DFT results

DFT (r2SCAN) run on amorphous indium gallium zinc oxide with an atomic ratio of In:Ga:Zn = 1:2:1, O atom (bonded to 1 In, 1 Ga and 1 Zn; 3.68 Å from the defect) at an O vacancy holding two H (charge 0; as two H on metals; the missing O was bonded to 2 Ga and 1 Zn; nearest metals Ga at 1.7 Å, Zn at 2.6 Å, Ga at 2.6 Å, Ga at 3.1 Å and Ga at 3.1 Å) (remark: such values missed their lab check; a learned potential made the glass; includes a lasting rearrangement of the glass) finished: ¹⁷O quadrupole coupling constant (C_Q) = 6.31 MHz, quadrupolar asymmetry = 0.31
DFT (r2SCAN) run on amorphous indium gallium zinc oxide with an atomic ratio of In:Ga:Zn = 3:2:1, O atom (bonded to 3 In; to 4 In without the defect; 2.34 Å from the defect) at an O vacancy holding one H (charge -1; as H on metal; the missing O was bonded to 2 In, 1 Ga and 1 Zn; nearest metals Zn at 1.8 Å, Ga at 2.0 Å, In at 2.2 Å, In at 2.6 Å and In at 3.3 Å) (remark: such values missed their lab check; a learned potential made the glass; it may ionize in a larger cell; metals trap two of the electrons, and in HSE06 such forms are almost never as stable as charge +1; includes a lasting rearrangement of the glass) finished: ¹⁷O quadrupole coupling constant (C_Q) = 4.78 MHz, quadrupolar asymmetry = 0.41
HSE06 on r2SCAN geometries run on a-In-Zn-O (cation ratio In:Zn = 1:3), O atom (bonded to 2 In and 2 Zn; 3.90 Å from the defect) (the lower in coupling of 2 such) at an O vacancy with one H 4.1 Å away (charge -1; as H on metal; the missing O was bonded to 1 In and 3 Zn; the metals nearest to the vacant site are In at 1.4 Å, Zn at 1.8 Å, Zn at 2.1 Å, Zn at 2.7 Å and Zn at 3.3 Å) (remark: such values missed their lab check; a learned potential made the glass; it may ionize in a larger cell; metals trap two of the electrons, and in HSE06 such forms are almost never as stable as charge +1; the sign means little, as η is near 1) finished: ¹⁷O quadrupole coupling constant (C_Q) = -2.86 MHz
HSE06 on r2SCAN geometries run on a-Ga-Zn-O (cation ratio Ga:Zn = 2:1), O atom (bonded to 1 Ga and 3 Zn; 3.17 Å from the defect) at an O vacancy (charge +2; the missing O was bonded to 2 Ga and 1 Zn; nearest metals Zn at 1.8 Å, Ga at 2.1 Å, Ga at 2.6 Å, Zn at 3.0 Å and Ga at 3.3 Å) (remark: such values missed their lab check; a learned potential made the glass; the sign means little, as η is near 1) finished: ¹⁷O quadrupole coupling constant (C_Q) = 3.62 MHz
DFT (r2SCAN) run on amorphous indium gallium zinc oxide with an atomic ratio of In:Ga:Zn = 2:3:1, O atom (bonded to 2 In and 2 Ga; 2.84 Å from the defect) at interstitial H (charge +1; as a hydroxyl; nearest metals Ga at 2.4 Å, Ga at 2.5 Å, In at 2.7 Å, Ga at 2.9 Å and Ga at 3.0 Å) (remark: such values missed their lab check; a learned potential made the glass; the sign means little, as η is near 1) finished: ¹⁷O quadrupole coupling constant (C_Q) = -2.34 MHz, quadrupolar asymmetry = 0.92
DFT (r2SCAN) run on amorphous In-Ga-Zn oxide (In:Ga:Zn = 5:1:3), O atom (bonded to 2 In and 1 Ga; 3.24 Å from the defect) at an O vacancy with one H 3.0 Å away (charge -1; as H on metal; the missing O was bonded to 1 Ga and 2 Zn; the metals nearest to the vacant site are Ga at 1.6 Å, Zn at 1.7 Å, Zn at 2.0 Å, Zn at 3.0 Å and Zn at 3.2 Å) (remark: such values missed their lab check; a learned potential made the glass; it may ionize in a larger cell; metals trap two of the electrons, and in HSE06 such forms are almost never as stable as charge +1; the sign means little, as η is near 1) finished: ¹⁷O quadrupole coupling constant (C_Q) = -4.50 MHz, quadrupolar asymmetry = 0.90
HSE06 on r2SCAN geometries run on amorphous In-Ga oxide (In:Ga = 2:1), O atom (bonded to 2 In and 1 Ga; to 3 In and 1 Ga without the defect; 1.72 Å from the defect) at interstitial H (charge -1; as a hydroxyl; nearest metals Ga at 2.4 Å, In at 2.6 Å, Ga at 2.8 Å, In at 3.0 Å and In at 3.1 Å) (remark: such values missed their lab check; a learned potential made the glass; metals trap two of the electrons, and in HSE06 such forms are almost never as stable as charge +1) finished: ¹⁷O quadrupole coupling constant (C_Q) = 3.62 MHz
DFT (r2SCAN) run on a-In-Zn-O (cation ratio In:Zn = 5:1), O atom (bonded to 3 In and 1 Zn; 3.74 Å from the defect) at interstitial H (charge -1; as H on metal; nearest metals In at 1.8 Å, Zn at 1.9 Å, In at 2.8 Å, Zn at 2.9 Å and In at 2.9 Å) (remark: such values missed their lab check; a learned potential made the glass; usually not the lowest form at this charge) finished: ¹⁷O quadrupole coupling constant (C_Q) = -1.79 MHz, quadrupolar asymmetry = 0.27
LAK on r2SCAN geometries run on amorphous indium gallium zinc oxide with an atomic ratio of In:Ga:Zn = 1:1:2, O atom (bonded to 2 Ga and 1 Zn; to 1 Ga and 2 Zn without the defect; 3.13 Å from the defect) at interstitial H (charge -1; as H on metal; nearest metals Ga at 1.6 Å, In at 2.2 Å, Zn at 2.6 Å, Zn at 2.7 Å and Ga at 3.6 Å) (remark: such values missed their lab check; a learned potential made the glass; usually not the lowest form at this charge; includes a lasting rearrangement of the glass) finished: ¹⁷O quadrupole coupling constant (C_Q) = 5.32 MHz
LAK on r2SCAN geometries run on amorphous Ga-Zn oxide (Ga:Zn = 1:5), O atom (neighbours Zn at 1.96 Å (which has 4 O), Zn at 1.97 Å (3 O), Zn at 2.05 Å (4 O), Zn at 2.09 Å (4 O); 2.95 Å from the defect) at an O vacancy (charge 0; the missing O was bonded to 2 Ga and 1 Zn; nearest metals Ga at 1.6 Å, Ga at 1.8 Å, Zn at 2.5 Å, Zn at 3.0 Å and Zn at 3.4 Å) (remark: such values missed their lab check; a learned potential made the glass; the sign means little, as η is near 1) finished: ¹⁷O quadrupole coupling constant (C_Q) = 2.54 MHz, quadrupolar asymmetry = 0.97
HSE06 on r2SCAN geometries run on a-Ga-Zn-O (cation ratio Ga:Zn = 1:1), O atom (bonded to 2 Ga and 1 Zn; 2.80 Å from the defect) at an O vacancy (charge +2; the missing O was bonded to 3 Ga; nearest metals Ga at 1.8 Å, Ga at 2.2 Å, Ga at 2.5 Å, Zn at 2.9 Å and Zn at 3.8 Å) (remark: such values missed their lab check; a learned potential made the glass; includes a lasting rearrangement of the glass) finished: ¹⁷O quadrupole coupling constant (C_Q) = 4.38 MHz
LAK on r2SCAN geometries run on a-Ga-Zn-O (cation ratio Ga:Zn = 5:1), O atom (bonded to 3 Ga; 3.04 Å from the defect) at interstitial H (charge -1; as H on metal; nearest metals Zn at 1.7 Å, Ga at 1.7 Å, Ga at 2.6 Å, Ga at 2.6 Å and Ga at 3.3 Å) (remark: such values missed their lab check; a learned potential made the glass; usually not the lowest form at this charge) finished: ¹⁷O quadrupole coupling constant (C_Q) = 5.81 MHz
DFT (r2SCAN) run on amorphous indium gallium zinc oxide with an atomic ratio of In:Ga:Zn = 4:1:1, O atom (bonded to 4 In; 2.74 Å from the defect) at an O vacancy with one H 3.5 Å away (charge -1; as H on metal; the missing O was bonded to 2 In and 1 Ga; the metals nearest to the vacant site are In at 1.7 Å, In at 1.8 Å, In at 2.1 Å, In at 3.0 Å and In at 3.6 Å) (remark: such values missed their lab check; a learned potential made the glass; it may ionize in a larger cell; metals trap two of the electrons, and in HSE06 such forms are almost never as stable as charge +1) finished: ¹⁷O quadrupole coupling constant (C_Q) = 3.19 MHz, quadrupolar asymmetry = 0.76
LAK on r2SCAN geometries run on amorphous In-Ga-Zn oxide (In:Ga:Zn = 1:3:2), O atom (bonded to 2 Ga; 3.26 Å from the defect) at an O vacancy (charge +2; the missing O was bonded to 2 In and 1 Ga; nearest metals In at 2.2 Å, Ga at 2.8 Å, In at 3.0 Å, Zn at 3.2 Å and Ga at 3.3 Å) (remark: such values missed their lab check; a learned potential made the glass) finished: ¹⁷O quadrupole coupling constant (C_Q) = -4.89 MHz
DFT (r2SCAN) run on amorphous In-Ga-Zn oxide (In:Ga:Zn = 3:1:1), O atom (bonded to 3 In and 1 Zn; 3.97 Å from the defect) at an O vacancy holding one H (charge +1; as H on metal; the missing O was bonded to 3 In; nearest metals In at 2.0 Å, In at 2.1 Å, In at 2.3 Å, Zn at 2.8 Å and Ga at 3.3 Å) (remark: such values missed their lab check; a learned potential made the glass; includes a lasting rearrangement of the glass) finished: ¹⁷O quadrupole coupling constant (C_Q) = 1.50 MHz, quadrupolar asymmetry = 0.81
LAK on r2SCAN geometries run on InGaZnO4 (amorphous, quench rate = 270 K/ps), O atom (bonded to 2 In, 1 Ga and 1 Zn; to 1 In, 1 Ga and 1 Zn without the defect; 3.67 Å from the defect) at an O vacancy with one H 3.5 Å away (charge -1; as H on metal; the missing O was bonded to 1 In and 3 Zn; the metals nearest to the vacant site are In at 1.6 Å, In at 1.8 Å, Zn at 2.0 Å, Zn at 3.6 Å and In at 3.9 Å) (remark: such values missed their lab check; a learned potential made the glass; metals trap two of the electrons, and in HSE06 such forms are almost never as stable as charge +1; includes a lasting rearrangement of the glass) finished: ¹⁷O quadrupole coupling constant (C_Q) = 3.78 MHz